Calculated properties

HSE06 on r2SCAN geometries predicts that an O atom (bonded to 2 In and 2 Ga; to 1 In and 2 Ga without the defect; 3.60 Å from the defect) at interstitial H (charge -1; as a hydroxyl; nearest metals Zn at 2.6 Å, In at 2.7 Å, In at 2.7 Å, In at 2.7 Å and In at 2.9 Å) in amorphous InGaZnO4 (cooled at 270 K/ps) (remark: such values missed their lab check; a learned potential made the glass; it may ionize in a larger cell; metals trap two of the electrons, and in HSE06 such forms are almost never as stable as charge +1) has a quadrupole coupling C_Q of ¹⁷O of 3.34 MHz.